We ran r2SCAN on CuGe3Sr (I4mm, No. 107) and found that its N(E) within ~0.2 eV of E_F is 0.212 states/eV per atom, its polarization-averaged intraband plasma energy is 5.274 eV, its ω_p (basal plane) is 6.256 eV, its Drude ħω_p (c-axis component) is 2.273 eV, its bulk resistivity × MFP, directional mean is 19.60 10⁻¹⁶ Ω m² and its ρλ perpendicular to the c-axis is 14.30 10⁻¹⁶ Ω m².